{"formula": "silicon vacancy (V_Si) near the interface of SiO2 with (001)-oriented Si0.5Ge0.5 coherently strained to silicon", "case": "z = 4.9 Å into Si0.5Ge0.5, with z = 0 at interface 1, site surrounded by 2 Ge and 2 Si nearest neighbours", "xc": "HSE06", "remark": "one site in one model; a nearby site is lower; a lower state of another sort isn't counted; this method missed its lab check", "(-1/-2) charge transition level above the VBM of Si0.5Ge0.5 [eV]": 0.46, "CTL (-1/-2) depth below the Si0.5Ge0.5 CBM [eV]": 0.27, "(-1/-2) charge transition level above the VBM of amorphous SiO2 [eV]": 4.44, "CTL (-1/-2) depth below the a-SiO2 CBM [eV]": 3.03}